{"formula": "CrIn3O6", "sg": "R-3", "xc": "r2SCAN", "modulus of rigidity (G) [GPa]": 72, "Young's modulus E [GPa]": 190}
{"formula": "TiNiRh2", "sg": "P4/mmm", "xc": "r2SCAN", "modulus of rigidity (G) [GPa]": 119, "Young's modulus E [GPa]": 304}